Calculated properties

At the r2SCAN+rVV10 level, a W atom (bonded to 6 Cl) of gaseous tungsten hexachloride (WCl6) (isolated molecule) shows a d(W–Cl) of 2.29 Å.